Calculated properties

amorphous In-Ga-Zn oxide (In:Ga:Zn = 10:1:1), O atom (bonded to 4 In at 2.15 to 2.33 Å), defect-free, quenched sample 4 by LAK on r2SCAN geometries (remark: such values missed their lab check; a learned potential made the glass) => ¹⁷O quadrupole coupling constant (C_Q) -2.15 MHz
the reaction SiFCH3* → CH3* + SiF* on Ru/Si-terminated CsCl-type RuSi(110) by r2SCAN+rVV10//rev-vdW-DF2 (remark: not checked against measurements) => energy of reaction with all species adsorbed separately 0.82 eV
a-InZnO (In:Zn = 1:5), O atom (bonded to 4 Zn at 1.94 to 2.01 Å), defect-free quenched configuration #1 by r2SCAN with semicore states (remark: such values missed their lab check; a learned potential made the glass) => ¹⁷O quadrupole coupling constant (C_Q) -1.74 MHz
gaseous Pt(NH2)2Cl2(CO)2 by ωB97X-D3(BJ) => μ_tot 1.33 D
unsupported (001) nanosheet comprising 3 cationic layers of orthorhombic Pca21-HfO₂, polar axis along c, clean surfaces by HSE06 on r2SCAN+rVV10 geometries (remark: not checked against measurements; it may have no barrier to the lower form; only metastable; the k-mesh can miss a band edge) => IE (positive polar face) 5.15 eV, ionization energy (IE) at the face with negative polarization charge 7.95 eV, χ (P⁺ surface) 2.13 eV, electron affinity χ of the negatively poled surface 4.93 eV, calculated VBM–CBM gap (counting any surface states) 3.02 eV
fcc Ir(111) / 1 atomic plane of bcc W(110) / fcc Ir(111) junction, bottom layer first, near-coincidence cell with 15, 14 and 15 surface unit cells, strain no more than 1.8%, twist angles between neighbouring crystals' close-packed directions θ1 = 11°, θ2 = 11°, leads mutually twinned by PBEsol + Landauer transport (remark: the same calculation in r2SCAN missed its lab check on sharp joins of pure metals; an idealized interface; a layer is distorted or partly rebuilt) => resistance–area product (RA) 0.939 fΩ m², electron reflection coefficient R (mean) 64.1 %, Landauer–Büttiker conductance per unit area 0.6826 ×10¹⁵ S/m²
gas-phase DI process e⁻ + FeH₂(CO)₂ → FeH₂(CO)⁺ + CO + 2e⁻ accompanied by isomerization of the fragment ion by r2SCAN-D4//ωB97X-D3(BJ) (remark: not checked against measurements) => thermochemical threshold at 0 K 8.60 eV
the gas-phase dissociative ionization e⁻ + ZnMe(OSiMe3) → Zn(OSiMe3)⁺ (rearranged) + CH3 + 2 e⁻ by PBE0-D3(BJ)//ωB97X-D3(BJ) (remark: not checked against measurements) => thermochemical threshold at 0 K 9.27 eV